Calculated properties

amorphous SiO₂ with 4.1 OH/nm², reaction O-H* + Ru(EtCp)2 → O-Ru(EtCp)* + EtCpH (Ru(EtCp)2 = bis(ethylcyclopentadienyl)ruthenium) at a full inhibitor layer of trimethoxy(phenyl)silane (bound by SiPh(OMe)3 + H* → SiC8H11O2* + CH4O; 2.1 per nm²), supercell area 1.45 nm², p_gas = 10 Pa | transition-state theory on rev-vdW-DF2//r2SCAN+rVV10 (remark: not checked against measurements; one patch of a glass that a learned potential made; the slab has a lower form; with estimated vibrations) | log₁₀ of the net reaction rate per surface site (s⁻¹) at 150 °C, side reactions ignored: -31.7 | log₁₀ of the net reaction rate per surface site (s⁻¹) at 250 °C, side reactions ignored: -26.2 | log₁₀ of the net reaction rate per surface site (s⁻¹) at 350 °C, side reactions ignored: -22.5
a-Si₃N₄ slab terminated by NH₂ (4.3 nm⁻²) and NH (4.3 nm⁻²), reaction Mo(cht)(CO)3 → Mo(cht)(CO)2* + CO (Mo(cht)(CO)3 = tricarbonyl(cycloheptatriene)molybdenum) at a full inhibitor layer of acetylacetone (enol) (bound by Hacac + NH2* → C5H7O2* + NH3; 3.4 per nm²), less one molecule per cell,, supercell area 1.16 nm², p_gas = 10 Pa | transition-state theory on rev-vdW-DF2//r2SCAN+rVV10 (remark: not checked against measurements; from a constrained structure, not a true saddle; its edge-sharing tetrahedra may be unusually reactive; one patch of a glass that a learned potential made; the separated products may be too high; the slab has a lower form; with estimated vibrations) | log₁₀ of the net reaction rate per surface site (s⁻¹) at 150 °C, side reactions ignored: -31.8 | log₁₀ of the net reaction rate per surface site (s⁻¹) at 250 °C, side reactions ignored: -26.1 | log₁₀ of the net reaction rate per surface site (s⁻¹) at 350 °C, side reactions ignored: -22.1